SevenNet-l3i5 (machine-learned potential) run on Nb2LuYO8 in #82 (remark: doubtful: the cell and its end members may not have kept one structure) finished: alloy formation enthalpy from the I41/a parent compounds YNbO4 and LuNbO4 = 2.215 meV atom⁻¹